Calculated properties

Al(111) clean surface, reaction SiMe3* → SiMe2* + Me* (further dissociation; following SiMe3(NMe2) → SiMe3* + NMe2*; the grafted Si is bonded to one Al of the surface), cell cross-section 1.10 nm² parallel to the surface | RPBE//r²SCAN+rVV10 (remark: not checked against measurements) | ΔE‡ (from the start of the path): 1.31 eV | energy barrier of the reverse step: 1.03 eV
the reaction SiI* + H* → HI* + Si* on Si-terminated tetragonal MoSi2(112) precovered with 7.3 Si per nm², 1.24 nm² cell | rev-vdW-DF2 (remark: this method missed its lab check on clean surfaces' barriers; an adsorbed state may be short-lived; the surface itself rearranges; the layer rearranges into a lower form than its reference; the search may have missed a lower arrangement of the layer; only an estimate, as no saddle converged) | reverse activation barrier from the separately adsorbed products: 1.12 eV
C (space group Fd-3m), Se on C's site, in its lowest form at each charge | DD-r²SCAN | (+1/0) level relative to the valence band maximum: 4.10 eV | d(ET − EV)/dp, +1/0 level: 6 meV/GPa | pressure coefficient of the (+1/0) transition level relative to the conduction band, as depth below the CBM: 0 meV/GPa
reaction MoCp(CO)2(NO)* → MoCp(CO)2* + NO* on Mo(111) | harmonic transition-state theory on RPBE//rev-vdW-DF2 (remark: it probably has a faster way to split) | base-10 logarithm of the forward reaction rate constant in s⁻¹ at 200 °C: 13.0 | base-10 logarithm of the forward reaction rate constant in s⁻¹ at 300 °C: 13.0 | base-10 logarithm of the forward reaction rate constant in s⁻¹ at 400 °C: 13.0 | log₁₀(k_−1/s⁻¹), reverse step, per site with θ = 1 for each reacting adsorbate, T = 300 °C: 13.1 | log10 of the reactive sticking probability at 300 °C: 0.0
β-Si3N4 (space group P63/m), interstitial Fe, charge +1, spin 3/2, about S6 symmetry | DFT-HSE06 | total spin population on the Fe atoms: 2.93 electrons | total spin population on the N atoms: 0.10 electrons | total spin population on the Si atoms: -0.03 electrons
Ru(0001), with a quarter layer of O in hcp hollows (2×2), C atom (bonded to 4 C) of intact adsorbed tBuCOOH, coverage 0.99 per nm² | PBEsol ΔSCF on r²SCAN+rVV10 geometries (remark: its lab check passed, but had no case like this; the hole is probably overscreened in this small cell) | EB(C 1s) (EF = 0, calibrated to one experimental line): 285.63 eV
a-GaZnO (Ga:Zn = 2:1), Zn atom (bonded to 4 O at 1.99 to 2.04 Å), defect-free, melt-quenched sample 1 | LAK on r²SCAN geometries (remark: such values missed their lab check; a learned potential made the glass) | zinc-67 quadrupolar coupling C_Q: -10.0 MHz
a shorted capacitor of polar (Pca21) Hf0.5Zr0.5O2 (001) between Mo(110) electrodes, 8 cation planes thick, ordered alloy, bcc Mo strained to fit the film, abrupt single-domain model, polarization counted from cubic fluorite, with La in place of all the outermost cations and 1/2 O removed for each outermost cation at its top interface | r²SCAN+rVV10 (remark: not checked against measurements; such voltages were far off in lab checks, mostly with the wrong sign) | built-in bias from the top-minus-bottom electron barrier difference at zero electric displacement: 0.38 V
N in place of O close to the boundary between an amorphous Al2O3 film and the underlying bixbyite-structure In2O3(001), 0.1 Å inside the bixbyite In2O3 layer, measured from interface 1 | HISS (remark: one site in one model; shallow levels aren't counted; includes a wider rearrangement of the stack) | stable charge state with the Fermi level at the valence band maximum of bixbyite In2O3: 3 e | stable charge state with the Fermi level at the conduction band minimum of bixbyite In2O3: -1 e
freestanding corundum-type Al2O3 (α phase, R-3c) nanosheet with (01-12) faces and a thickness of 8 cation layers, O exchanged for NH on both surfaces at 1 per 24 Å² each, indexed to lattice parameters 4.8, 4.8 and 13.0 Å | one-shot HSE06 on r²SCAN+rVV10 orbitals and geometries (remark: not checked against measurements) | surface energy (mean of both faces, relative to the crystal and free NH3 and H2O at 0 K): 2.6 J m⁻² | energy relative to the bulk α (corundum, R-3c) phase and free NH3 and H2O at 0 K: 485.5 meV per cation | reaction energy relative to the bare film per O replaced by NH, with NH3 consumed and H2O released (negative if favorable): 1.151 eV
Ga2O3 in the amorphous state, O atom (bonded to 3 Ga at 1.81 to 2.02 Å), defect-free, melt-quenched sample 2 | r²SCAN with semicore states (remark: such values missed their lab check; a learned potential made the glass) | ¹⁷O quadrupolar coupling constant C_Q: 4.61 MHz
gaseous ZrF(OH)2⁻, anion of: fluorodihydroxozirconium | ωB97M-V//ωB97X-D3(BJ) | ground-state spin multiplicity (2S + 1): 1
amorphous indium gallium zinc oxide with an atomic ratio of In:Ga:Zn = 2:1:2, O atom (bonded to 1 In, 1 Ga and 1 Zn; 2.66 Å from the defect) at interstitial H (charge -1; as a hydroxyl; nearest metals Ga at 2.5 Å, Ga at 2.6 Å, Zn at 2.7 Å, Zn at 2.7 Å and Zn at 3.0 Å) | HSE06 on r²SCAN geometries (remark: such values missed their lab check; a learned potential made the glass; it may ionize in a larger cell; metals trap two of the electrons, and in HSE06 such forms are almost never as stable as charge +1; includes a lasting rearrangement of the glass) | ¹⁷O quadrupolar coupling constant C_Q: 4.70 MHz
the (-131) twin boundary in monoclinic HfO2 | DFT-r2SCAN | minimum Hf-Hf distance: 3.20 Å | shortest Hf–O separation: 1.99 Å | minimum O-O distance: 2.45 Å
gas-phase ion-pair formation e⁻ + GaH2Et → GaHEt⁺ + H⁻ + e⁻ | CCSD(T)//ωB97X-D3(BJ) (remark: not checked against measurements) | reaction threshold energy from thermochemistry at 0 K: 9.06 eV
methylated amorphous SiO2 model of SiOCH (2.8 × 10¹⁴ Si-CH3/cm², 1.4 × 10¹⁴ OH/cm²) following chemisorption by O-H* + MoO2Br2 → O-MoO2Br* + HBr, H2 adsorbed, cell footprint 1.45 nm² | ωB97M-V//r²SCAN+rVV10 (remark: not checked against measurements; one patch of a glass that a learned potential made; the slab may have a lower form) | energy of molecular adsorption, with negative values meaning bound: -0.07 eV
amorphous InGaZnO4 with 6.9 × 10¹⁴ OH groups/cm², reaction O-H* + SiHCl3 → O-SiHCl2* + HCl (first ligand exchange), calculated in a cell of 1.16 square nanometers | transition-state theory on rev-vdW-DF2//r²SCAN+rVV10 (remark: r2SCAN+rVV10 missed its lab check on barriers; a higher saddle may lie on the way; one patch of a glass that a learned potential made; other bonds change too) | log10 surface reaction rate constant (s⁻¹, from the adsorbed state, 100 °C): 8.9 | log10 surface reaction rate constant (s⁻¹, from the adsorbed state, 200 °C): 9.8 | log10 surface reaction rate constant (s⁻¹, from the adsorbed state, 300 °C): 10.3 | log10 surface reaction rate constant (s⁻¹, from the adsorbed state, 400 °C): 10.7
silicon, F–Sb defect pair (F_i–Sb_Si), charge 0, atom: Sb with 4 Si at 2.56 to 2.71 Å, part of the defect | r²SCAN ΔSCF (remark: such values missed their lab check, which had only other elements; one k-point can split like atoms by about 0.3 eV) | Sb 3d binding energy minus that of antimony substituting for silicon in charge state +1: -0.68 eV | initial-state contribution to the Sb 3d core-level shift relative to substitutional Sb on the Si site in charge state +1: -0.68 eV | core-hole screening contribution to the Sb 3d binding-energy shift with respect to substitutional Sb_Si with charge +1: 0.00 eV
an O vacancy with added S near the interface of amorphous Al2O3 on amorphous InGaZn4O7, 0.2 Å into the amorphous Al2O3 from interface 1 | DFT-HSE06 (remark: one site in one model; this method missed its lab check) | (+2/0) charge transition level above the a-InGaZn4O7 VBM: 1.42 eV
a-GaZnO (Ga:Zn = 1:2), O atom (bonded to 1 Ga and 2 Zn; 3.35 Å from the defect) at interstitial H (charge -1; as a hydroxyl; nearest metals Zn at 2.5 Å, Zn at 2.7 Å, Zn at 2.8 Å, Ga at 2.9 Å and Ga at 3.0 Å) | DFT-r2SCAN (remark: not checked against measurements; a learned potential made the glass; it may ionize in a larger cell; metals trap two of the electrons, and in HSE06 such forms are almost never as stable as charge +1; without the cell's charged background, about 0.2 eV higher per unit of positive charge; with the core hole its sign may differ) | initial-state O 1s core-level binding energy shift relative to the O average in the defect-free film: -0.28 eV | O 1s binding energy shift in the initial-state approximation, relative to the same atom without the defect: -0.01 eV
H3PO4-assisted hydrolysis of the Si–Si bond in the silicon cluster model SiH(SiH3)(OH)-SiH3 in aqueous solution, 3 extra explicit H2O, [etchant] = 1 M, direct, adduct-free alternative to the lowest pathway found | PBE0-D3(BJ)/SMD//B3LYP-D4 (remark: this method missed its lab check) | free energy of activation ΔG_act (25 °C, max. rise from reactants or any prior minimum): 108.6 kJ/mol
the gas-phase ion-pair formation e⁻ + RhCl(NH2) → RhCl⁺ + NH2⁻ + e⁻ | CCSD(T)//ωB97X-D3(BJ) (remark: not checked against measurements; a ground state's spin is unsure) | reaction threshold energy from thermochemistry at 0 K: 10.79 eV
*CH3NH → *CH2NH + *H on CoSi2(111) (Si-terminated) | r²SCAN+rVV10//rev-vdW-DF2 (remark: not checked against measurements) | reaction energy with each species adsorbed separately: 0.39 eV
the gas-phase ion-pair formation e⁻ + SiCl2(NMe2)2 → SiCl(NMe2)2⁺ + Cl⁻ + e⁻ | r²SCAN-D4//ωB97X-D3(BJ) (remark: not checked against measurements) | reaction threshold energy from thermochemistry at 0 K: 7.10 eV